| Compound | Symmetry | Case | Theory | Remark | Result |
|---|---|---|---|---|---|
| L12 VIr3 | - | - | rev-vdW-DF2 | doubtful: it includes the strain energy of another functional's geometry | energy of formation -0.5 eV/atom |
| BiSbSeTe2 | C2/m | ultrathin sheet, 1-layer-thick film | HSE06@PBE | - | computed smallest direct gap 1.465 eV |
| Be3CdS2Te2 | R3m | (11-20) surface, 7.8 Å film | DFT (PBE) | - | electron affinity 3.5 eV |
| Co3Fe | Pm-3m | (111) surface, 4.0-Å-thick slab | DFT (PBE) | doubtful: it includes the strain energy of another functional's geometry | surface energy 2.2 J/m2 |